Formula & Symmetry & Case & Method & Remark & Result \\
\hline
PtNi & Pmc2$_{1}$, orthorhombic & Pd at the Ni position (next to 6 Ni and 6 Pt), 1-in-12 replacement & r²SCAN & - & DOS near E$_{F}$ (about ±0.4 eV) 0.987 states/eV per atom; near-E$_{F}$ spin polarization -49.02 %; total spin moment per cell 14.62 Bohr magnetons; largest local spin magnetic moment μ$_{spin}$ 1.059 Bohr magnetons \\
Bi$_{2}$AgLiSe$_{4}$ & P2/m, monoclinic & neutral Ag on the Bi site (site 1 of 2), 32-atom host supercell, chemical potentials taken from the elemental phases & r²SCAN+SOC & doubtful: it includes the strain energy of another functional's geometry & formation energy 1.10 eV \\
W$_{2}$VSi$_{6}$(110) slab & I4/mmm, tetragonal & 6.7 Å thick layer & PBEsol & - & specific surface energy 2.49 J/m² \\
Sc4InAlN6 & P2/m & Cd substituting for Al, 1 in 4 & r²SCAN & - & lattice constant a 5.527 Å; lattice parameter b 3.191 Å; c lattice constant 7.693 Å; avg. dopant–NN distance (6 neighbors) 2.363 Å; relative change in volume per atom 1.861 % \\